trigonal Cu5 Mg1 S3 Te3 [P3m1] by GGA-PBEsol → N(E) within ~0.4 eV of E_F 0.647 states/eV per atom